First-principles data

crystal, space group, case, functional, result
ScRh3B2, P6/mmm, -, DFT-HSE06, mean density of states in a window of roughly ±0.2 eV centred on E_F 0.283 states/eV per atom; modulus of rigidity (Hill average) 118.5 GPa; aggregate Young's modulus Y (VRH) 305.6 GPa; second-order elastic constant C11 397.6 GPa; second-order elastic constant C12 143.9 GPa; second-order elastic constant C13 183.1 GPa
MoPt3, I4/mmm, -, SCAN+rVV10, mean density of states in a window of roughly ±0.2 eV centred on E_F 0.677 states/eV per atom; mean Fermi velocity ⟨v_F⟩ 4.836 10⁵ m/s
orthorhombic PbSi3CGe3, "Amm2, No. 38", +1.5% (010) biaxial strain, HSE12s, mean density of states in a window of roughly ±0.2 eV centred on E_F 0.218 states/eV per atom; energy relative to the unstrained structure 2.941 meV/atom; average in-plane stress (σ_xx + σ_yy)/2 (tensile > 0) 1.630 GPa
V3Mo3Pd2, R32, -, DFT-r2SCAN, mean density of states in a window of roughly ±0.2 eV centred on E_F 1.264 states/eV per atom
VH, Cccm, on the lattice of TaH, DFT-r2SCAN, mean density of states in a window of roughly ±0.2 eV centred on E_F 0.415 states/eV per atom; mean Fermi velocity ⟨v_F⟩ 3.461 10⁵ m/s; Drude plasma energy ħω_p averaged over directions 3.896 eV; direction-averaged ρλ 13.45 10⁻¹⁶ Ω m²
orthorhombic InB3Sb2As2, "Amm2, No. 38", -4.5% (001) biaxial strain, DFT-r2SCAN, mean density of states in a window of roughly ±0.2 eV centred on E_F 0.192 states/eV per atom; energy relative to the unstrained structure 41.88 meV/atom; average in-plane stress (σ_xx + σ_yy)/2 (tensile > 0) -8.203 GPa
Ti2NiAu, P4mm, -, DFT (LDA), mean density of states in a window of roughly ±0.2 eV centred on E_F 0.732 states/eV per atom; mean Fermi velocity ⟨v_F⟩ 2.996 10⁵ m/s; modulus of rigidity (Hill average) 73.53 GPa; aggregate Young's modulus Y (VRH) 194.9 GPa; second-order elastic constant C11 243.9 GPa; second-order elastic constant C12 160.2 GPa
tetragonal Bi3Au4AgBa2, "P-4m2, No. 115", -, DFT-HSE06, mean density of states in a window of roughly ±0.2 eV centred on E_F 0.247 states/eV per atom